Simulation summary

| crystal | symmetry | case | method | remark | result |
|---|---|---|---|---|---|
| ordered Hf0.25Zr0.75P | P3m1, no. 156 | neutral P vacancy (site 4 of 4), 32-atom cell, chemical potentials of the pure elements | r2SCAN-L | doubtful: it includes the strain energy of another functional's geometry | formation energy E_f 4.0 eV |
| D88 Zr5Si3 | - | - | TASK | - | average DOS within approximately ±0.4 eV of the Fermi level 0.425 states/eV per atom |
| NiSiP2 | P3m1, no. 156 | (11-20) slab, 5.2 Å thick | DFT (PBEsol) | - | average DOS within approximately ±0.2 eV of the Fermi level 0.375 states/eV per atom |
| Sc4ZrTi6Mn5P8 | Cmm2, no. 35 | - | DFT (PBEsol) | - | mean atomic volume 14 Å^3/atom |
| La4Rh | I41/amd | - | DFT (PBEsol) | - | average DOS within approximately ±0.4 eV of the Fermi level 1.264 states/eV per atom |
| InNiO3 | R3c, no. 161 | Ni-site Co, substituted fraction x = 1/8 | r2SCAN meta-GGA | doubtful: the moment doesn't fit the electron count, so bands are partly filled on this k-mesh | net spin magnetisation per cell 8.168 μ_B; maximum spin magnetic moment on a single atom 1.135 μ_B |
| ThTlAuS3 | Cmcm, no. 63 | - | PET-OMat-S (machine-learned potential) | - | mean atomic volume 27 Å^3/atom |
| LaPtGe3 | I4mm, no. 107 | La-site Hf, substituted fraction x = 1/5 | DFT (PBEsol) | - | ΔE_sub 3.4 eV |